{"compound": "tetragonal Al2 Mg1 Se4", "space_group": "No. 82", "method": "AFQMC on cohesion (with the RPA's size correction)", "cohesive energy from auxiliary-field quantum Monte Carlo [eV/atom]": 3.94, "correlation share of E_coh [%]": 33.9}
{"compound": "cubic Ni5 Sc1", "space_group": "No. 216", "method": "r2SCAN meta-GGA", "E_form [eV/atom]": -0.2}
{"compound": "BSe2", "space_group": "P21/c", "method": "HSE06+D3", "atomic volume [Å³/atom]": 23}
{"compound": "orthorhombic Al2 Ho1 Ni1", "space_group": "No. 63", "method": "r2SCAN meta-GGA", "ρ [g/cm³]": 6.63, "density of states at the Fermi level [per eV per atom]": 0.388}